{"formula": "barium hexafluorogermanate", "sg": "No. 166", "case": "substitutional K on the Ba site (K_Ba)", "xc": "r2SCAN with HSE06 band edges", "remark": "further charges may be stable", "PL FWHM (300 K, electron capture, initial charge 0) [eV]": 0.89}